When tetragonal LaRh2P2 in P4/nmm, no. 129 is calculated with r2SCAN+SOC, the DOS within ~0.2 eV of EF is 0.549 states/eV per atom.
When Ti2InGa in P4/mmm is calculated with DFT-PBEsol, the DOS within ~0.2 eV of EF is 0.761 states/eV per atom and the Fermi-surface average of vF is 3.223 10⁵ m/s.
When rhombohedral ScInO in R-3m, no. 166 is calculated with GAM, the DOS within ~0.2 eV of EF is 0.342 states/eV per atom.
When tetragonal Ni3CuAl2 in P4/mmm, no. 123 is calculated with DFT (LDA), the DOS within ~0.2 eV of EF is 0.488 states/eV per atom.
We ran HISS on the (110) surface of tetragonal Y2PdAg in P4/mmm, no. 123 (14.9 Å film) (remark: doubtful) and found that its DOS within ~0.2 eV of EF is 0.555 states/eV per atom.
When the (11-20) surface of rhombohedral Y2PtTe in R-3m, no. 166 (8.2 Å film) is calculated with DFT-HSE06, the DOS within ~0.2 eV of EF is 0.376 states/eV per atom.
When the (001) surface of orthorhombic FeNi2 in Cmcm, no. 63 (3.5 Å film) is calculated with DFT-HSE06 (remark: doubtful: the cells may be in different spin or electronic states, so their differences needn't come from the stated change), the DOS within ~0.2 eV of EF is 0.221 states/eV per atom, the near-EF spin polarization is 11.59 % and the largest atomic spin magnetic moment is 3.364 μB.
We ran HSEsol on CaZr4Zn5 in P4/mmm and found that its DOS within ~0.2 eV of EF is 0.252 states/eV per atom.
We ran DFT-r2SCAN on ScTi2PtN in I4/mcm and found that its DOS within ~0.2 eV of EF is 0.365 states/eV per atom.
When the (100) surface of orthorhombic BaZnInGa2 in Imm2, no. 44 (11.3 Å film) is calculated with DFT-r2SCAN (remark: doubtful), the DOS within ~0.2 eV of EF is 0.418 states/eV per atom.
We ran mBEEF on monoclinic Pt3S4Te2 in C2/m, no. 12 and found that its DOS within ~0.2 eV of EF is 0.184 states/eV per atom.
We ran DFT-PBEsol on the (110) surface of tetragonal Mg5LaAg4 in P4/mmm, no. 123 (9.3 Å film) and found that its DOS within ~0.2 eV of EF is 0.557 states/eV per atom.